PBEsol on HSE06 geometries predicts that As-site S adjacent to a Ga-site vacancy in zinc-blende gallium arsenide (space group F-43m, No. 216) (charge -1, spin 1/2, about Cs symmetry, nucleus: As with 4 Ga at 2.45 to 2.50 Å, 4.17 Å from the atom with the most spin, mean of 2 alike) has an eQV_zz/h at the ⁷⁵As nucleus of 12.9 MHz and a Voronoi spin population of the atom of 0.037 electrons.
r2SCAN+rVV10 gives an I atom (in I3Ti; bonded to Ti; accepting an H bond from N; one of 3 alike) of the adsorbed product of the step N-H* + TiI4 → N-TiI3* + HI on NH-terminated TiN(111) (1 ML of NH on the sites of the next N layer) (coverage 1.08 per nm²) (remark: an idealized termination; the product may have lower forms) a r(I-Ti) of 2.75 Å, a r(H···A) as hydrogen-bond acceptor from N–H of 2.44 Å and a height relative to the topmost heavy atom of the surface before adsorption of 3.0 Å.
DFT-HSE06 predicts that V_Ge near the SiO2/Si0.5Ge0.5(001) interface with Si0.5Ge0.5 coherently strained to Si (9.1 Å into the Si0.5Ge0.5 from interface 2, at a site bonded to 2 Ge + 2 Si) (remark: one site in one model; shallow levels aren't counted; a nearby site is lower; a lower state of another sort isn't counted) has an equilibrium trap charge state with the Fermi level at Ev of Si0.5Ge0.5 of 0.00 e and a lowest-energy charge state with the Fermi level at the Si0.5Ge0.5 CBM of -2 e.
DFT-r2SCAN predicts that an In atom (bonded to 5 O; 3.69 Å from the defect) at interstitial H (charge -1; as a hydroxyl; nearest metals In at 2.5 Å, In at 2.6 Å, In at 2.8 Å, In at 2.9 Å and In at 3.3 Å) in indium zinc oxide (amorphous, 1 In per 2 Zn) (remark: not checked against measurements; a learned potential made the glass; metals trap two of the electrons, and in HSE06 such forms are almost never as stable as charge +1; includes a lasting rearrangement of the glass; without the cell's charged background, about 0.2 eV higher per unit of positive charge; with the core hole its sign may differ) has an initial-state In 1s core-level binding energy shift relative to the In average in the defect-free film of -0.08 eV and a change in the atom's initial-state In 1s binding energy on introducing the defect of 0.04 eV.
HISS gives substitutional Zn adjacent to a Cr interstitial in diamond cubic silicon (net spin 3 μB at charge +1 and 4 μB at charge 0) (remark: such barriers missed their lab check, and real ones can be far lower) a nonradiative electron capture barrier in the Marcus approximation, charge state +1 before capture of 1.37 eV, a hole capture barrier Eb (classical, CCD, initial charge state q = 0) of 0.35 eV and a Marcus-theory energy barrier to hole capture, initial charge 0 of 0.28 eV.
r2SCAN+rVV10//rev-vdW-DF2 predicts that the surface reaction cyclo[CH(SiH2)CHCHCHCH]* → (C5H5)* + SiH2* over the Co/Si-terminated (110) plane of CoSi2 (remark: not checked against measurements) has a reaction energy with each species adsorbed separately of -0.11 eV.
LAK on r2SCAN geometries gives an O atom (bonded to 3 In; 3.03 Å from the defect) at an O vacancy holding one H (charge +1; as H on metal; the missing O was bonded to 4 In; nearest metals In at 2.0 Å, In at 2.2 Å, In at 2.3 Å, In at 2.6 Å and In at 3.6 Å) in indium gallium oxide (amorphous, 2 In per 1 Ga) (remark: such values missed their lab check; a learned potential made the glass) a ¹⁷O quadrupole coupling C_Q (eQV_zz/h) of 5.05 MHz.
DFT-r2SCAN predicts that a V_N–F complex near the pseudomorphic Al0.25Ga0.75N/GaN(0001) interface (1.6 Å into the Al0.25Ga0.75N from interface 2, the N face, (000-1), of GaN against Al0.25Ga0.75N) (remark: one site in one model; not checked against measurements) has a binding energy (positive if bound) relative to interstitial F 4.5 Å into the Al0.25Ga0.75N (Fermi level at the VBM of GaN) of 6.82 eV, a binding energy (positive if bound) relative to interstitial F 4.5 Å into the Al0.25Ga0.75N (Fermi level at mid-gap of GaN) of 4.45 eV and a binding energy (positive if bound) relative to interstitial F 4.5 Å into the Al0.25Ga0.75N (Fermi level at the CBM of GaN) of 2.89 eV.
DFT-r2SCAN predicts that an O atom (bonded to 2 In and 1 Ga at 1.85 to 2.24 Å) in a-In–Ga–Zn–O with cation ratio In:Ga:Zn = 3:2:1 (defect-free, quenched sample 4) (remark: such values missed their lab check; a learned potential made the glass) has a ¹⁷O quadrupole coupling C_Q (eQV_zz/h) of 5.04 MHz and an EFG asymmetry parameter η of 0.41.
DFT-r2SCAN gives lateral N transport along the coincidence interface of the (111) face of Ir with the Si-terminated (111) face of 3C-SiC (matched at 4:3 surface cells, rotated by 30°, SiC strained by 1.9% and 1.9%) (remark: this method missed its lab check; an idealized interface) a [-101] diffusion activation energy, migration plus any defect formation of 1.91 eV, a [1-21] diffusion activation energy, migration plus any defect formation of 1.91 eV, an activation energy difference relative to bulk diffusion, along the easiest direction of -0.35 eV and a lowest grain-boundary diffusion activation energy relative to bulk, including the segregation energy of -2.13 eV.
RPBE gives an ordered alloy with O substituting for 1 of 8 N atoms in AlN (aluminum nitride) (space group P6_3mc, No. 186) (wurtzite structure, neutral Al8N7O cell of symmetry Cm, in shear on (10-10) along [-12-10], other stresses relaxed) (remark: may be of another magnetic state; the cell distorts with no load, and only one orientation of that was followed) a Cauchy shear stress at 1.4% shear strain of 1.49 GPa, a Cauchy shear stress at 3.5% shear strain of 3.70 GPa, a Cauchy shear stress at 5.2% shear strain of 5.48 GPa and a Cauchy shear stress at 6.1% shear strain of 6.29 GPa.
DFT-PBEsol gives an adsorbed gold cluster of 2 atoms on single-layer MoSe2 (lowest form found, unreacted with the surface) (remark: the same calculation in r2SCAN+rVV10 missed its lab check) an energy released per atom when isolated adatoms aggregate into the cluster (positive if exothermic) of 0.87 eV, an energy to remove one atom from the cluster as an isolated adatom of 1.74 eV, a per-atom energy with the bulk metal as zero of 1.76 eV and a per-atom atomisation energy of the adsorbed cluster into gas-phase atoms, leaving the clean slab of 1.98 eV.
r2SCAN+rVV10 gives Ni_2 adsorbed on TMS-functionalized α-cristobalite SiO2(101) (2.4 O-TMS and 2.4 OH groups per nm²) (lowest flat-lying form) (remark: an atom lies within the surface) a min. d(Ni–Ni), intracluster of 2.11 Å, a shortest adsorbate–H(surface) distance of 1.97 Å, a Bader net charge on the supported cluster (positive = electron-deficient) of 0.14 e, a net Hirshfeld spin moment of the cluster of 2.0 Bohr magnetons and a cluster–support adhesion energy, E_adh (gas-phase cluster fixed in the adsorbed geometry as reference, positive for binding) of 1.62 eV.
HISS predicts that a C-site vacancy adjacent to a H interstitial in 4H-silicon carbide (on the quasi-cubic site of C, net spin 1 μB at charge +2 and 0 μB at charge +1, in a metastable form at charge +2) (remark: one charge is never the lowest (negative U); one vibration describes it poorly; such values missed their lab check) has a Huang–Rhys S of the final charge state +2 after a vertical transition at the geometry of charge state +1 of 28, an effective phonon energy ħΩ in charge state +2, along the +2/+1 configuration coordinate of 33 meV, a Huang–Rhys S of the final charge state +1 after a vertical transition at the geometry of charge state +2 of 15, an effective phonon energy ħΩ in charge state +1, along the +2/+1 configuration coordinate of 49 meV and a spectral width of the emission at T = 0 K (e⁻ capture, initial q = +2) of 0.30 eV.
DFT-HSE06 gives Al on Ge's site next to N on O's site in alpha-quartz GeO2 (space group P3121) (charge 0, spin 1, about C1 symmetry, nucleus: O with 1 Al at 1.71 Å and 1 Ge at 1.72 Å, 2.76 Å from the atom with the most spin) an isotropic part of the ¹⁷O hyperfine tensor of -5.98 MHz, an A_dip(¹⁷O) (A∥ = A_iso + 2A_dip) of -4.15 MHz, a nuclear quadrupole coupling constant of ¹⁷O of -5.87 MHz, an EFG asymmetry parameter η of 0.15, a Voronoi spin population of the atom of 0.047 electrons and a s-orbital spin population in the atom's PAW sphere of 0.002 electrons.
rev-vdW-DF2//r2SCAN+rVV10 predicts that the etch step (*N)2(*NH)SiF + HF(g) + H2O(g) → (*N)2SiF2 + *NH2 + H2O(g) (HF breaking the Si-N back bond (to *NH), with H2O as the proton's relay) on amorphous Si3N4 with 4.3 NH2 and 4.3 NH per nm² (at the Si that starts bonded to F at 1.61, N at 1.70, N at 1.78 and N at 1.82 Å, whose 1.70 Å bond breaks, 1.16 nm² cell) (remark: not checked against measurements; one patch of a glass that a learned potential made; one site of one small amorphous model; the surface is metastable, as it has a lower form) has a ΔE_ads of the co-adsorbed reactant pair (negative if favorable) of -1.60 eV.